Simulation summary

Q: What does transition-state theory with Eckart tunneling on PBE0-D3(BJ)//ωB97X-D3(BJ) give for the reaction GeCl4(g) + SiH4(g) → GeCl3SiH3(g) + HCl(g) (remark: not checked against measurements)?
A: The log10 k at 100 °C (high-pressure limit, k in cm³ molecule⁻¹ s⁻¹) is -42.6, the log10 k at 200 °C (high-pressure limit, k in cm³ molecule⁻¹ s⁻¹) is -36.2, the log10 k at 300 °C (high-pressure limit, k in cm³ molecule⁻¹ s⁻¹) is -32.0 and the log10 k at 400 °C (high-pressure limit, k in cm³ molecule⁻¹ s⁻¹) is -29.0.

Q: What does transition-state theory with Eckart tunneling on r²SCAN-D4//ωB97X-D3(BJ) give for the gas-phase abstraction reaction of H atoms with MoCl5 to give MoCl4 and HCl (remark: not checked against measurements)?
A: The log10 k at 100 °C (high-pressure limit, k in cm³ molecule⁻¹ s⁻¹) is -8.8, the log10 k at 200 °C (high-pressure limit, k in cm³ molecule⁻¹ s⁻¹) is -9.0, the log10 k at 300 °C (high-pressure limit, k in cm³ molecule⁻¹ s⁻¹) is -9.1 and the log10 k at 400 °C (high-pressure limit, k in cm³ molecule⁻¹ s⁻¹) is -9.2.

Q: What does transition-state theory with Eckart tunneling on PW6B95-D3(BJ)//ωB97X-D3(BJ) give for the reaction HfF4(g) + SiH4(g) → Hf(SiH3)F3(g) + HF(g) (remark: not checked against measurements)?
A: The log10 k at 100 °C (high-pressure limit, k in cm³ molecule⁻¹ s⁻¹) is -40.1, the log10 k at 200 °C (high-pressure limit, k in cm³ molecule⁻¹ s⁻¹) is -34.1, the log10 k at 300 °C (high-pressure limit, k in cm³ molecule⁻¹ s⁻¹) is -30.2 and the log10 k at 400 °C (high-pressure limit, k in cm³ molecule⁻¹ s⁻¹) is -27.4.

Task: estimate the transition-state theory with Eckart tunneling on PW6B95-D3(BJ)//ωB97X-D3(BJ) result for gas-phase ligand exchange between SiCl4 and AlH(CH3)2 to form SiHCl3 and Al(CH3)2Cl (remark: not checked against measurements; overstated, as the saddle lies below the reactants).
Answer: log10 k at 100 °C (high-pressure limit, k in cm³ molecule⁻¹ s⁻¹) -14.2, log10 k at 200 °C (high-pressure limit, k in cm³ molecule⁻¹ s⁻¹) -14.3, log10 k at 300 °C (high-pressure limit, k in cm³ molecule⁻¹ s⁻¹) -14.3 and log10 k at 400 °C (high-pressure limit, k in cm³ molecule⁻¹ s⁻¹) -14.3

Task: estimate the transition-state theory with Eckart tunneling on ωB97M-V//ωB97X-D3(BJ) result for the gas-phase reaction Ru(tmm)(CO)2 + Si(OH)(NH2)3 → RuH(OSi(NH2)3)(tmm)(CO)2 (second reactant: a molecular model of a silanol on nitride; surface modeled: silicon nitride; tmm: trimethylenemethane) (remark: not checked against measurements; in ωB97M-V at 300 °C it's limited by the product's own Gibbs energy, so only an upper bound; the pair has a much lower bound form, so the molecule may stay on the site instead; the new group bends back onto the metal, which a surface may not allow; a species has a lower, rearranged form; needs a change of spin, so may be far slower; a species is a high-lying triplet, not what would really form).
Answer: log10 of the high-pressure-limit rate constant (cm³ molecule⁻¹ s⁻¹) for the singlet pathway at 100 °C -29.7, log10 of the high-pressure-limit rate constant (cm³ molecule⁻¹ s⁻¹) for the singlet pathway at 200 °C -26.6, log10 of the high-pressure-limit rate constant (cm³ molecule⁻¹ s⁻¹) for the singlet pathway at 300 °C -24.6 and log10 of the high-pressure-limit rate constant (cm³ molecule⁻¹ s⁻¹) for the singlet pathway at 400 °C -23.2

Task: estimate the transition-state theory with Eckart tunneling on ωB97M-V//ωB97X-D3(BJ) result for the gas-phase ligand exchange Mo(CH2CHCH2)Cp(CO)2 + Zn(C2H5)2 → Mo(C2H5)Cp(CO)2 + Zn(CH2CHCH2)(C2H5) (remark: not checked against measurements).
Answer: log10 k at 100 °C (high-pressure limit, k in cm³ molecule⁻¹ s⁻¹) -32.9, log10 k at 200 °C (high-pressure limit, k in cm³ molecule⁻¹ s⁻¹) -29.4, log10 k at 300 °C (high-pressure limit, k in cm³ molecule⁻¹ s⁻¹) -27.1 and log10 k at 400 °C (high-pressure limit, k in cm³ molecule⁻¹ s⁻¹) -25.5

Task: estimate the transition-state theory with Eckart tunneling on PW6B95-D3(BJ)//ωB97X-D3(BJ) result for the gas-phase oxidative addition Ir(C2H4)Cp + CH3OH → IrH(C2H4)(CH3O)Cp (remark: the same calculation in ωB97M-V missed its lab check on rates; overstated, as the saddle lies below the reactants; may be far slower at low pressure).
Answer: log10 k at 100 °C (high-pressure limit, k in cm³ molecule⁻¹ s⁻¹) -15.5, log10 k at 200 °C (high-pressure limit, k in cm³ molecule⁻¹ s⁻¹) -15.4, log10 k at 300 °C (high-pressure limit, k in cm³ molecule⁻¹ s⁻¹) -15.2 and log10 k at 400 °C (high-pressure limit, k in cm³ molecule⁻¹ s⁻¹) -15.1

Q: What does transition-state theory with Eckart tunneling on PBE0-D3(BJ)//ωB97X-D3(BJ) give for the gas-phase reaction SiCl(CH3)3 + Si(NH2)4 → Si(CH3)3(NHSi(NH2)3) + HCl (second reactant: a molecular model of an amino group; surface modeled: silicon nitride) (remark: not checked against measurements)?
A: The log10 k at 100 °C (high-pressure limit, k in cm³ molecule⁻¹ s⁻¹) is -25.5, the log10 k at 200 °C (high-pressure limit, k in cm³ molecule⁻¹ s⁻¹) is -23.4, the log10 k at 300 °C (high-pressure limit, k in cm³ molecule⁻¹ s⁻¹) is -22.0 and the log10 k at 400 °C (high-pressure limit, k in cm³ molecule⁻¹ s⁻¹) is -21.0.

Task: estimate the transition-state theory with Eckart tunneling on r²SCAN-D4//ωB97X-D3(BJ) result for the gas-phase ligand exchange MoF6 + AlH3 → MoHF5 + AlH2F (remark: not checked against measurements; overstated, as the saddle lies below the reactants).
Answer: log10 k at 100 °C (high-pressure limit, k in cm³ molecule⁻¹ s⁻¹) -11.0, log10 k at 200 °C (high-pressure limit, k in cm³ molecule⁻¹ s⁻¹) -11.3, log10 k at 300 °C (high-pressure limit, k in cm³ molecule⁻¹ s⁻¹) -11.4 and log10 k at 400 °C (high-pressure limit, k in cm³ molecule⁻¹ s⁻¹) -11.5

Q: What does transition-state theory with Eckart tunneling on ωB97M-V//ωB97X-D3(BJ) give for the reaction TaCl5(g) + SiH4(g) → Ta(SiH3)Cl4(g) + HCl(g) (remark: not checked against measurements)?
A: The log10 k at 100 °C (high-pressure limit, k in cm³ molecule⁻¹ s⁻¹) is -33.6, the log10 k at 200 °C (high-pressure limit, k in cm³ molecule⁻¹ s⁻¹) is -29.1, the log10 k at 300 °C (high-pressure limit, k in cm³ molecule⁻¹ s⁻¹) is -26.1 and the log10 k at 400 °C (high-pressure limit, k in cm³ molecule⁻¹ s⁻¹) is -23.9.

Task: estimate the transition-state theory with Eckart tunneling on r²SCAN-D4//ωB97X-D3(BJ) result for the gas-phase ligand exchange Ru(Me-amd)2(CO)2 + BH3 → RuH(Me-amd)(CO)2 + BH2N(C(CH3)(NCH3))(CH3) (Me-amd: N,N'-dimethylacetamidinate) (remark: not checked against measurements; in ωB97M-V at 300 °C it's limited by collisions, so only an upper bound; overstated, as the saddle lies below the reactants; the pair may be trapped as a complex).
Answer: log10 k at 100 °C (high-pressure limit, k in cm³ molecule⁻¹ s⁻¹) -9.2, log10 k at 200 °C (high-pressure limit, k in cm³ molecule⁻¹ s⁻¹) -9.2, log10 k at 300 °C (high-pressure limit, k in cm³ molecule⁻¹ s⁻¹) -9.4 and log10 k at 400 °C (high-pressure limit, k in cm³ molecule⁻¹ s⁻¹) -9.9

Task: estimate the transition-state theory with Eckart tunneling on CCSD(T)//ωB97X-D3(BJ) result for gas-phase ligand exchange between SiH2I2 and AlH3 to form SiH3I and AlH2I (remark: not checked against measurements; overstated, as the saddle lies below the reactants; its basis overbinds saddles with such heavy atoms, so the barrier is probably too low).
Answer: log10 k at 100 °C (high-pressure limit, k in cm³ molecule⁻¹ s⁻¹) -14.3, log10 k at 200 °C (high-pressure limit, k in cm³ molecule⁻¹ s⁻¹) -14.1, log10 k at 300 °C (high-pressure limit, k in cm³ molecule⁻¹ s⁻¹) -14.0 and log10 k at 400 °C (high-pressure limit, k in cm³ molecule⁻¹ s⁻¹) -13.9

Q: What does transition-state theory with Eckart tunneling on ωB97M-V//ωB97X-D3(BJ) give for the gas-phase reaction HfCpCl3 + cyclo[NHSiH2NHSiH2] → Hf(cyclo[NSiH2NHSiH2])Cl3 + CpH (second reactant: a molecular model of a silazane ring of two Si; surface modeled: silicon nitride) (remark: not checked against measurements; a structure keeps a stray imaginary mode)?
A: The log10 k at 100 °C (high-pressure limit, k in cm³ molecule⁻¹ s⁻¹) is -31.4, the log10 k at 200 °C (high-pressure limit, k in cm³ molecule⁻¹ s⁻¹) is -28.2, the log10 k at 300 °C (high-pressure limit, k in cm³ molecule⁻¹ s⁻¹) is -26.0 and the log10 k at 400 °C (high-pressure limit, k in cm³ molecule⁻¹ s⁻¹) is -24.5.

Task: estimate the transition-state theory with Eckart tunneling on PBE0-D3(BJ)//ωB97X-D3(BJ) (ωB97X-V for some structures) result for gas-phase ligand exchange between MoOCl4 and Zn(C2H5)2 to form MoO(C2H5)Cl3 and Zn(C2H5)Cl (remark: not checked against measurements; overstated, as the saddle lies below the reactants).
Answer: log10 k at 100 °C (high-pressure limit, k in cm³ molecule⁻¹ s⁻¹) -12.5, log10 k at 200 °C (high-pressure limit, k in cm³ molecule⁻¹ s⁻¹) -13.1, log10 k at 300 °C (high-pressure limit, k in cm³ molecule⁻¹ s⁻¹) -13.5 and log10 k at 400 °C (high-pressure limit, k in cm³ molecule⁻¹ s⁻¹) -13.7

Q: What does transition-state theory with Eckart tunneling on CCSD(T)//ωB97X-D3(BJ) give for the gas-phase reaction NH3 + Si(OH)(OSiH3)3 → H2O + Si(NH2)(OSiH3)3 (second reactant: a molecular model of a lone silanol; surface modeled: silica) (remark: not checked against measurements)?
A: The log10 k at 100 °C (high-pressure limit, k in cm³ molecule⁻¹ s⁻¹) is -35.5, the log10 k at 200 °C (high-pressure limit, k in cm³ molecule⁻¹ s⁻¹) is -31.2, the log10 k at 300 °C (high-pressure limit, k in cm³ molecule⁻¹ s⁻¹) is -28.3 and the log10 k at 400 °C (high-pressure limit, k in cm³ molecule⁻¹ s⁻¹) is -26.3.

Q: What does transition-state theory with Eckart tunneling on ωB97M-V//ωB97X-D3(BJ) give for the gas-phase reaction Al(CH3)3 + Si(OCH3)(OSiH3)3 → Al(OSi(OSiH3)3)(CH3)2 + C2H6 (second reactant: a molecular model of a methoxy group; surface modeled: silica) (remark: not checked against measurements)?
A: The log10 k at 100 °C (high-pressure limit, k in cm³ molecule⁻¹ s⁻¹) is -39.9, the log10 k at 200 °C (high-pressure limit, k in cm³ molecule⁻¹ s⁻¹) is -34.8, the log10 k at 300 °C (high-pressure limit, k in cm³ molecule⁻¹ s⁻¹) is -31.4 and the log10 k at 400 °C (high-pressure limit, k in cm³ molecule⁻¹ s⁻¹) is -29.0.

Q: What does transition-state theory with Eckart tunneling on PBE0-D3(BJ)//ωB97X-D3(BJ) give for the gas-phase formation of Rh(CH2CHCH2)2(HCOO) and CH3CHCH2 from Rh(CH2CHCH2)3 and HCOOH by protonolysis (remark: the same calculation in ωB97M-V missed its lab check on rates; part of the path wasn't followed, so the barrier may be higher)?
A: The log10 k at 100 °C (high-pressure limit, k in cm³ molecule⁻¹ s⁻¹) is -21.9, the log10 k at 200 °C (high-pressure limit, k in cm³ molecule⁻¹ s⁻¹) is -20.6, the log10 k at 300 °C (high-pressure limit, k in cm³ molecule⁻¹ s⁻¹) is -19.6 and the log10 k at 400 °C (high-pressure limit, k in cm³ molecule⁻¹ s⁻¹) is -18.9.

Task: estimate the transition-state theory with Eckart tunneling on PBE0-D3(BJ)//ωB97X-D3(BJ) result for gas-phase ligand exchange between BCl3 and SiH2Cl2 to form BHCl2 and SiHCl3 (remark: not checked against measurements).
Answer: log10 k at 100 °C (high-pressure limit, k in cm³ molecule⁻¹ s⁻¹) -25.9, log10 k at 200 °C (high-pressure limit, k in cm³ molecule⁻¹ s⁻¹) -23.5, log10 k at 300 °C (high-pressure limit, k in cm³ molecule⁻¹ s⁻¹) -22.0 and log10 k at 400 °C (high-pressure limit, k in cm³ molecule⁻¹ s⁻¹) -20.8

Q: What does transition-state theory with Eckart tunneling on PBE0-D3(BJ)//ωB97X-D3(BJ) give for the gas-phase reaction Hf(CH3)2Cp2 + cyclo[OSiH2OSiH2OSiH2] → Hf(OSiH2OSiH2OSiH2CH3)(CH3)Cp2 (second reactant: a molecular model of a siloxane ring of three Si; surface modeled: silica) (remark: not checked against measurements)?
A: The log10 k at 100 °C (high-pressure limit, k in cm³ molecule⁻¹ s⁻¹) is -27.9, the log10 k at 200 °C (high-pressure limit, k in cm³ molecule⁻¹ s⁻¹) is -25.7, the log10 k at 300 °C (high-pressure limit, k in cm³ molecule⁻¹ s⁻¹) is -24.2 and the log10 k at 400 °C (high-pressure limit, k in cm³ molecule⁻¹ s⁻¹) is -23.1.

Q: What does transition-state theory with Eckart tunneling on ωB97M-V//ωB97X-D3(BJ) give for the gas-phase reaction CH3CH2SH + Si(OH)3(Si(OH)3) → SiH(OH)3 + Si(OH)3(SCH2CH3) (second reactant: a molecular model of an oxygen vacancy, which is an Si-Si bond; surface modeled: silica) (remark: not checked against measurements)?
A: The log10 k at 100 °C (high-pressure limit, k in cm³ molecule⁻¹ s⁻¹) is -39.0, the log10 k at 200 °C (high-pressure limit, k in cm³ molecule⁻¹ s⁻¹) is -34.2, the log10 k at 300 °C (high-pressure limit, k in cm³ molecule⁻¹ s⁻¹) is -31.0 and the log10 k at 400 °C (high-pressure limit, k in cm³ molecule⁻¹ s⁻¹) is -28.7.

Q: What does transition-state theory with Eckart tunneling on PW6B95-D3(BJ)//ωB97X-D3(BJ) give for the gas-phase ligand exchange VOCl3 + BH3 → VH(O)Cl2 + BH2Cl (remark: not checked against measurements; overstated, as the saddle lies below the reactants)?
A: The log10 k at 100 °C (high-pressure limit, k in cm³ molecule⁻¹ s⁻¹) is -12.4, the log10 k at 200 °C (high-pressure limit, k in cm³ molecule⁻¹ s⁻¹) is -11.9, the log10 k at 300 °C (high-pressure limit, k in cm³ molecule⁻¹ s⁻¹) is -12.1 and the log10 k at 400 °C (high-pressure limit, k in cm³ molecule⁻¹ s⁻¹) is -12.2.

Task: estimate the transition-state theory with Eckart tunneling on ωB97M-V//ωB97X-D3(BJ) result for the gas-phase protolysis Ir(EtCp)(cod) + HCl → Ir(cod)Cl + EtCpH (EtCpH: 1-ethylcyclopentadiene, cod: 1,5-cyclooctadiene) (remark: this method missed its lab check on rates).
Answer: log10 k at 100 °C (high-pressure limit, k in cm³ molecule⁻¹ s⁻¹) -28.3, log10 k at 200 °C (high-pressure limit, k in cm³ molecule⁻¹ s⁻¹) -25.2, log10 k at 300 °C (high-pressure limit, k in cm³ molecule⁻¹ s⁻¹) -23.1 and log10 k at 400 °C (high-pressure limit, k in cm³ molecule⁻¹ s⁻¹) -21.7

Task: estimate the transition-state theory with Eckart tunneling on PW6B95-D3(BJ)//ωB97X-D3(BJ) result for the gas-phase oxidative addition WCp2 + SiH2Cl2 → WH(SiHCl2)Cp2 (remark: the same calculation in ωB97M-V missed its lab check on rates; part of the path wasn't followed, so the barrier may be higher; needs a change of spin, so may be far slower; overstated, as the saddle lies below the reactants; may be far slower at low pressure; strong spin-orbit coupling is left out).
Answer: log10 of the high-pressure rate constant k∞ (cm³ molecule⁻¹ s⁻¹) on the triplet potential energy surface at T = 100 °C -13.9, log10 of the high-pressure rate constant k∞ (cm³ molecule⁻¹ s⁻¹) on the triplet potential energy surface at T = 200 °C -14.2, log10 of the high-pressure rate constant k∞ (cm³ molecule⁻¹ s⁻¹) on the triplet potential energy surface at T = 300 °C -14.4 and log10 of the high-pressure rate constant k∞ (cm³ molecule⁻¹ s⁻¹) on the triplet potential energy surface at T = 400 °C -14.5

Task: estimate the transition-state theory with Eckart tunneling on r²SCAN-D4//ωB97X-D3(BJ) result for the gas-phase oxygen atom transfer reaction MoO2F2 + CO → MoOF2 + CO2 (remark: the same calculation in ωB97M-V missed its lab check on rates; needs a change of spin, so may be far slower).
Answer: log10 of the high-pressure-limit rate constant (cm³ molecule⁻¹ s⁻¹) for the singlet pathway at 100 °C -25.7, log10 of the high-pressure-limit rate constant (cm³ molecule⁻¹ s⁻¹) for the singlet pathway at 200 °C -23.1, log10 of the high-pressure-limit rate constant (cm³ molecule⁻¹ s⁻¹) for the singlet pathway at 300 °C -21.4 and log10 of the high-pressure-limit rate constant (cm³ molecule⁻¹ s⁻¹) for the singlet pathway at 400 °C -20.2